Ta2O5 (amorphous, 4.7 surface OH per nm²), surface O atom (bonded to H and Ta, and to Al of the adsorbate; 0.7 Å below the adsorbate-free surface's top heavy atom; one of 2 alike) beside the adsorbed product of the step O-H* + O-AlMe(OiPr)* → (O)2Al(OiPr)* + CH4 (earlier: AlMe2(OiPr) monomer binds at O-H and loses Me as CH4), coverage = 0.79/nm2 / r2SCAN on r2SCAN+rVV10 geometries (remark: one small patch, and a learned potential made the glass; the surface is metastable, as it has a lower form; the product may have lower forms) / Bader charge of O (ground state) -1.41 e / Bader charge of O (with the core hole, counting its charge) -0.84 e / range of the initial-state O 1s shifts over the like atoms (highest less lowest) 0.05 eV
wurtzite GaN with Ca on 4.17% of the cation sites and Ge on 4.17% of the cation sites, stress-free, one quasi-random Ga44Ca2Ge2N48 cell / DFT (LDA) (remark: not checked against measurements) / electromechanical coupling kt² 1.9 %